Calculations on an O atom (bonded to 1 Ga and 2 Zn; 3.61 Å from the defect) at an O vacancy holding one H (charge +1; as H on metal; the missing O was bonded to 1 In and 2 Ga; nearest metals In at 2.0 Å, Ga at 2.7 Å, Ga at 2.9 Å, Zn at 3.2 Å and Zn at 3.3 Å) in low-density a-InGaZnO4 (ρ = 4.75 g/cm³) with r²SCAN (remark: such values missed their lab check; a learned potential made the glass; includes a lasting rearrangement of the glass) yield a ¹⁷O quadrupolar coupling constant C_Q of 5.31 MHz and an electric-field-gradient (EFG) asymmetry η of 0.18.
With HSE06 on r2SCAN geometries, we obtain for an O atom (bonded to 3 Ga; 3.87 Å from the defect) at an O vacancy holding one H (charge -1; as H on metal; the missing O was bonded to 3 Ga; nearest metals Ga at 1.5 Å, Ga at 1.7 Å, Ga at 2.2 Å, Ga at 2.9 Å and Ga at 3.4 Å) in a-Ga2O3 (remark: such values missed their lab check; a learned potential made the glass; metals trap two of the electrons, and in HSE06 such forms are almost never as stable as charge +1; includes a lasting rearrangement of the glass) a ¹⁷O quadrupolar coupling constant C_Q of 5.35 MHz.